Simulation summary

According to r²SCAN ΔSCF, the C–Ca complex (C_Al–Ca_Al) in sapphire (Al2O3) (charge -2, atom: O with 1 C at 1.32 Å, 2 Al at 1.94 to 2.11 Å and 1 Ca at 2.14 Å, 1.3 Å from the defect) (remark: such values missed their lab check) has an O 1s binding energy shift with respect to the pristine bulk of 0.71 eV, an initial-state contribution to the O 1s core-level shift relative to the perfect crystal of 0.85 eV and a final-state contribution to the O 1s core-level shift relative to the perfect crystal of -0.14 eV.
At the PBEsol ΔSCF on r²SCAN geometries level, the Ti–Zn complex (Ti_In–Zn_In) in bixbyite In2O3 in Ia-3 (charge 0, on the In site with 6 O at 2.18 Å and the In site with 6 O at 2.13 to 2.23 Å, atom: O with 1 Ti at 1.86 Å and 2 In at 2.15 to 2.26 Å, 1.9 Å from the defect) (remark: such values missed their lab check) shows an O 1s binding energy shift with respect to the pristine bulk of -0.21 eV.
At the HSE06 ΔSCF level, an O atom (bonded to 1 Si at 1.64 Å and 2 Ga at 1.95 to 2.10 Å; 2.1 Å from the defect's centre; 0.6 Å into the amorphous SiO2 from the interface at the metal face (0001) of Al0.25Ga0.75N) at a Ga dangling bond (backed by three N) (charge +1; 0.7 Å into the Al0.25Ga0.75N from the interface at the metal face (0001) of Al0.25Ga0.75N) in a stack of SiO2 on the polar faces of Al0.25Ga0.75N (remark: atoms' shifts narrowly missed their lab check; one small model of the interface) shows an O 1s CLS vs. mean BE inside defect-free a-SiO2 of -0.15 eV.
At the r²SCAN ΔSCF level, an O atom (bonded to 1 Hf at 1.97 Å and 2 Mo at 2.00 to 2.08 Å; 4.1 Å from the defect's centre; 1.2 Å outside the electrode's outer plane) at Al on Hf's site (3.3 Å into the monoclinic HfO2(010) from the electrode's outer plane) in a stack of metal-insulator-metal stack (monoclinic HfO2(010), Mo(110) electrodes, O excess of 5.6 atoms/nm²) (remark: atoms' shifts narrowly missed their lab check; one small model of the interface; atoms move off their sites) shows an O 1s chemical shift relative to the same atom in the absence of the defect of 0.39 eV.
According to r²SCAN ΔSCF on r²SCAN+rVV10 geometries, an O atom (bonded to H and C, and to 2 Ta of the surface) of intact adsorbed hexafluoroacetylacetone (enol) on bare Ta(110) (coverage 0.81 per nm²) (remark: not checked against measurements) has a core-level O 1s binding-energy shift (relative to O bonded to H and C in gaseous Hhfac, after adding the adsorbate-free surface's work function) of -1.28 eV, an initial-state part of the O 1s shift (relative to O bonded to H and C in gaseous Hhfac, after adding the adsorbate-free surface's work function) of 1.46 eV and a final-state (screening) part of the O 1s shift (relative to O bonded to H and C in gaseous Hhfac, after adding the adsorbate-free surface's work function) of -2.74 eV.
At the HSE06 ΔSCF on r²SCAN geometries level, an O atom (neighbours Ga at 1.84 Å (which has 4 O), Ga at 1.96 Å (4 O), Ga at 2.08 Å (6 O); 2.44 Å from the defect) at interstitial H (charge -1; as H on metal; nearest metals Ga at 1.6 Å, Ga at 1.9 Å, Ga at 2.9 Å, Ga at 3.0 Å and Ga at 3.4 Å) in non-crystalline Ga2O3 (remark: not checked against measurements; a learned potential made the glass; usually not the lowest form at this charge; includes a lasting rearrangement of the glass; without the cell's charged background, about 0.2 eV higher per unit of positive charge) shows an oxygen 1s core-level binding energy minus its mean value in the film without defects of -0.91 eV.
At the r²SCAN ΔSCF level, an O atom (of a hydroxyl; neighbours Ga at 1.88 Å (which has 4 O), Ga at 2.02 Å (5 O); H at 0.975 Å; 0.97 Å from the defect) at interstitial H (charge -1; as a hydroxyl; nearest metals Ga at 2.4 Å, Ga at 2.4 Å, In at 3.0 Å, In at 3.0 Å and Zn at 3.3 Å) in amorphous indium gallium zinc oxide with an atomic ratio of In:Ga:Zn = 3:1:1 (remark: a learned potential made the glass; metals trap two of the electrons, and in HSE06 such forms are almost never as stable as charge +1; includes a lasting rearrangement of the glass; without the cell's charged background, about 0.2 eV higher per unit of positive charge) shows an oxygen 1s core-level binding energy minus its mean value in the film without defects of 1.18 eV.
At the HSE06 ΔSCF on r²SCAN geometries level, an O atom (neighbours Zn at 2.06 Å (which has 4 O), In at 2.17 Å (5 O), In at 2.18 Å (6 O), In at 2.18 Å (5 O); 3.25 Å from the defect) at an O vacancy (charge 0; the missing O was bonded to 3 In and 1 Zn; nearest metals In at 1.6 Å, Zn at 1.8 Å, In at 2.0 Å, In at 2.9 Å and In at 3.7 Å) in a-In-Zn-O (cation ratio In:Zn = 2:1) (remark: not checked against measurements; a learned potential made the glass; includes a lasting rearrangement of the glass) shows an oxygen 1s core-level binding energy minus its mean value in the film without defects of 0.01 eV.
According to HSE06 ΔSCF on r²SCAN geometries, an O atom (neighbours Zn at 1.92 Å (which has 4 O), Zn at 1.96 Å (4 O), Zn at 2.01 Å (4 O), Ga at 2.10 Å (3 O); 3.09 Å from the defect) at an O vacancy holding one H (charge -1; as H on metal; the missing O was bonded to 2 In and 1 Ga; nearest metals Ga at 1.6 Å, In at 1.7 Å, In at 2.4 Å, Zn at 3.3 Å and Zn at 3.7 Å) in amorphous indium gallium zinc oxide with an atomic ratio of In:Ga:Zn = 5:1:6 (remark: not checked against measurements; a learned potential made the glass; it may ionize in a larger cell; metals trap two of the electrons, and in HSE06 such forms are almost never as stable as charge +1; without the cell's charged background, about 0.2 eV higher per unit of positive charge) has an oxygen 1s core-level binding energy minus its mean value in the film without defects of 0.11 eV.
According to HSE06 ΔSCF on r²SCAN geometries, an O atom (neighbours Zn at 1.97 Å (which has 5 O), Ga at 1.97 Å (4 O), In at 2.19 Å (3 O), In at 2.22 Å (6 O); 3.6 Å from the defect) at an O vacancy (charge 0; the missing O was bonded to 3 In; nearest metals In at 1.5 Å, In at 2.3 Å, In at 2.8 Å, In at 3.8 Å and In at 3.9 Å) in amorphous In-Ga-Zn oxide (In:Ga:Zn = 4:1:1) (remark: not checked against measurements; a learned potential made the glass; includes a lasting rearrangement of the glass) has an oxygen 1s core-level binding energy minus its mean value in the film without defects of -0.02 eV.
According to LAK ΔSCF on r²SCAN geometries, an O atom (neighbours Ga at 1.87 Å (which has 4 O), Zn at 1.90 Å (3 O), Zn at 1.97 Å (4 O), Zn at 2.15 Å (4 O); 2.75 Å from the defect) at an O vacancy (charge +2; the missing O was bonded to 4 Zn; nearest metals Zn at 2.3 Å, Zn at 2.5 Å, Zn at 2.7 Å, Zn at 2.7 Å and Ga at 3.3 Å) in a-Ga-Zn-O (cation ratio Ga:Zn = 1:1) (remark: not checked against measurements; a learned potential made the glass; without the cell's charged background, about 0.2 eV higher per unit of positive charge) has an oxygen 1s core-level binding energy minus its mean value in the film without defects of 0.61 eV.
At the r²SCAN ΔSCF on HSE06 geometries level, an O atom (bonded to 3 Si at 1.70 to 1.83 Å; 4.1 Å from the defect's centre; 2.0 Å into the amorphous SiO2 from the interface) at an O vacancy (charge +2; 3.1 Å into the amorphous SiO2 from the interface) in a stack of a-Al2O3/a-SiO2 stack (remark: atoms' shifts narrowly missed their lab check; one small model of the interface; atoms move off their sites; includes this model's interface dipole) shows an O 1s CLS vs. mean BE inside defect-free a-Al2O3 of 3.43 eV.
At the PBEsol ΔSCF on HSE06 geometries level, an O atom (bonded to 2 Al at 1.72 to 1.76 Å with an angle of 139°; 3.2 Å from the defect's centre; 1.9 Å into the amorphous Al2O3 from the interface) at a Si dangling bond (backed by three Si) with P in place of the Si (charge 0; 0.7 Å into the Si from the interface) in a stack of Al2O3 on Si(001) (remark: atoms' shifts narrowly missed their lab check; one small model of the interface) shows an O 1s CLS vs. mean BE inside defect-free a-Al2O3 of -2.13 eV, an initial-state term of the O 1s XPS chemical shift, measured from the mean peak position within the amorphous Al2O3 layer of the model without the defect of -1.54 eV and a total minus initial-state O 1s BE shift, both measured from the mean line inside the amorphous Al2O3 with the defect absent of -0.59 eV.
At the HSE06 ΔSCF on r²SCAN geometries level, an O atom (of a hydroxyl; neighbours Zn at 1.94 Å (which has 4 O), Zn at 2.05 Å (4 O), Zn at 2.25 Å (3 O); H at 0.969 Å; 0.97 Å from the defect) at interstitial H (charge -1; as a hydroxyl; nearest metals Zn at 2.3 Å, Zn at 2.4 Å, Zn at 2.4 Å, Zn at 2.7 Å and Ga at 2.9 Å) in a-Ga-Zn-O (cation ratio Ga:Zn = 1:2) (remark: a learned potential made the glass; it may ionize in a larger cell; metals trap two of the electrons, and in HSE06 such forms are almost never as stable as charge +1; includes a lasting rearrangement of the glass; without the cell's charged background, about 0.2 eV higher per unit of positive charge) shows an oxygen 1s core-level binding energy minus its mean value in the film without defects of 1.38 eV.
At the HSE06 ΔSCF on r²SCAN geometries level, an O atom (of a hydroxyl; neighbours Ga at 1.90 Å (which has 3 O), Ga at 1.94 Å (5 O); H at 0.973 Å; 0.97 Å from the defect) at interstitial H (charge -1; as a hydroxyl; nearest metals Ga at 2.5 Å, Ga at 2.6 Å, In at 2.8 Å, In at 3.0 Å and In at 3.1 Å) in a-In-Ga-O (cation ratio In:Ga = 1:2) (remark: a learned potential made the glass; metals trap two of the electrons, and in HSE06 such forms are almost never as stable as charge +1; includes a lasting rearrangement of the glass; without the cell's charged background, about 0.2 eV higher per unit of positive charge) shows an oxygen 1s core-level binding energy minus its mean value in the film without defects of 1.16 eV.
According to HSE06 ΔSCF, an O atom (bonded to 1 Ga at 1.88 Å, 2 Zn at 1.95 to 2.05 Å and 1 In at 2.31 Å; 5.3 Å from the defect's centre; 6.9 Å into the amorphous In3GaZn2O8 from the other interface) at an O vacancy with added 2 F (charge 0; 6.6 Å into the amorphous In3GaZn2O8 from the interface) in a stack of a-Al2O3/a-In3GaZn2O8 stack (remark: atoms' shifts narrowly missed their lab check; one small model of the interface; includes a wider rearrangement of the stack) has an O 1s chemical shift relative to the same atom in the absence of the defect of 0.71 eV.
According to r²SCAN ΔSCF on HSE06+D3(BJ) geometries, an O atom (bonded to 2 Hf at 1.96 to 2.00 Å with an angle of 107°; 3.9 Å from the defect's centre; 0.8 Å into the amorphous HfO2 from the interface) at a Se vacancy with added 2 H (charge 0; 2.0 Å into the monolayer WSe2 from the interface) in a stack of a-HfO2 on monolayer WSe2 (remark: atoms' shifts narrowly missed their lab check; one small model of the interface) has an O 1s chemical shift relative to the same atom in the absence of the defect of 0.13 eV.
At the HSE06 ΔSCF level, an O atom (bonded to 2 Si at 1.64 to 1.66 Å with an angle of 142°; 3.2 Å from the defect's centre; at the Si/SiO2 interface at the channel's upper face) at interstitial H (charge -1; 2.8 Å into the amorphous SiO2 from the Si/SiO2 interface at the channel's upper face) in a stack of ZrO2-on-SiO2 dielectric stack on the (001) surface of silicon (remark: atoms' shifts narrowly missed their lab check; one small model of the interface; atoms move off their sites) shows an O 1s chemical shift relative to the same atom in the absence of the defect of -0.11 eV.
At the LAK ΔSCF on r²SCAN geometries level, an O atom (neighbours Zn at 1.92 Å (which has 5 O), In at 2.14 Å (5 O), In at 2.28 Å (6 O), In at 2.44 Å (5 O)) in amorphous indium gallium zinc oxide with an atomic ratio of In:Ga:Zn = 3:2:1 (quenched sample no. 4, free of defects) (remark: not checked against measurements; a learned potential made the glass) shows an oxygen 1s core-level binding energy minus its mean value in the film without defects of -0.37 eV.
According to r²SCAN ΔSCF, an O atom (of a hydroxyl; neighbours Ga at 2.04 Å (which has 5 O), Zn at 2.17 Å (6 O), In at 2.36 Å (5 O); H at 0.972 Å; 0.97 Å from the defect) at interstitial H (charge +1; as a hydroxyl; nearest metals Ga at 2.5 Å, In at 2.5 Å, Ga at 2.8 Å, Zn at 2.9 Å and In at 2.9 Å) in amorphous indium gallium zinc oxide with an atomic ratio of In:Ga:Zn = 2:1:3 (remark: a learned potential made the glass; without the cell's charged background, about 0.2 eV higher per unit of positive charge) has an oxygen 1s core-level binding energy minus its mean value in the film without defects of 1.58 eV.
According to PBEsol ΔSCF on r²SCAN+rVV10 geometries, an O atom (in C4H11O3Ti; bonded to H and Ti; accepting an H bond from O, donating an H bond to O) of the adsorbed product of the step O-Ti(OEt)3* + H2O → O-Ti(OH)(OEt)2* + EtOH (earlier: Ti(OEt)4 monomer binds at O-H and loses OEt as EtOH) on hydroxyl-covered anatase TiO2(001) with a terminal OH density of 4.7 × 10¹⁴ cm⁻² (θ = 0.78 nm⁻²) (remark: not checked against measurements; the real surface's full reconstruction is left out; the product may have lower forms) has a shift in O 1s core ionisation energy relative to oxygen attached to 2 H in H2O gas of -3.41 eV.
According to HSE06 ΔSCF on r²SCAN geometries, an O atom (of a hydroxyl; neighbours Zn at 2.17 Å (which has 5 O), In at 2.19 Å (5 O), In at 2.34 Å (6 O); H at 0.969 Å; 0.97 Å from the defect) at interstitial H (charge +1; as a hydroxyl; nearest metals Zn at 2.5 Å, In at 2.6 Å, In at 2.6 Å, In at 3.0 Å and Zn at 3.2 Å) in a-In-Zn-O (cation ratio In:Zn = 5:1) (remark: a learned potential made the glass; without the cell's charged background, about 0.2 eV higher per unit of positive charge) has an oxygen 1s core-level binding energy minus its mean value in the film without defects of 2.19 eV.
At the HSE06 ΔSCF on r²SCAN geometries level, an O atom (neighbours In at 2.02 Å (which has 4 O), In at 2.10 Å (5 O), In at 2.12 Å (6 O); 3.16 Å from the defect) at an O vacancy (charge +2; the missing O was bonded to 2 In and 1 Ga; nearest metals Ga at 2.1 Å, In at 2.5 Å, In at 2.7 Å, In at 3.1 Å and In at 3.2 Å) in amorphous In-Ga oxide (In:Ga = 3:1) (remark: not checked against measurements; a learned potential made the glass; without the cell's charged background, about 0.2 eV higher per unit of positive charge) shows an oxygen 1s core-level binding energy minus its mean value in the film without defects of -0.36 eV.
At the LAK ΔSCF on r²SCAN geometries level, an O atom (of a hydroxyl; neighbours Ga at 1.92 Å (which has 4 O), Zn at 2.11 Å (5 O), Zn at 2.19 Å (4 O); H at 0.987 Å; 0.99 Å from the defect) at interstitial H (charge -1; as a hydroxyl; nearest metals Ga at 2.5 Å, Zn at 2.6 Å, Zn at 2.6 Å, Zn at 2.9 Å and Ga at 2.9 Å) in amorphous indium gallium zinc oxide with an atomic ratio of In:Ga:Zn = 1:1:4 (remark: a learned potential made the glass; it may ionize in a larger cell; metals trap two of the electrons, and in HSE06 such forms are almost never as stable as charge +1; without the cell's charged background, about 0.2 eV higher per unit of positive charge) shows an oxygen 1s core-level binding energy minus its mean value in the film without defects of 1.80 eV.